{"formula": "wurtzite ZnO", "case": "nearest-neighbor V(Zn)–V(O) pair, charge +1, spin 1/2, about C1 symmetry, nucleus: Zn with 4 O at 1.93 to 1.99 Å, 1.99 Å from the atom with the most spin", "xc": "r2SCAN on HSE06 geometries", "remark": "the isotropic part lacks core polarization", "isotropic ⁶⁷Zn hyperfine coupling a [MHz]": -20.2, "axial ⁶⁷Zn hyperfine coupling b (A∥ = a + 2b) [MHz]": -2.38}
{"formula": "InGaZnO4", "sg": "P2/m", "case": "Tc on Ga's site, Ga and Zn ordered in rows, charge +2, spin 1, about Cs symmetry, nucleus: Zn with 4 O at 1.93 to 2.05 Å, 3.29 Å from the atom with the most spin, mean of 2 alike", "xc": "HSE06", "remark": "the isotropic part lacks core polarization", "isotropic ⁶⁷Zn hyperfine coupling a [MHz]": 3.69, "axial ⁶⁷Zn hyperfine coupling b (A∥ = a + 2b) [MHz]": 0.24}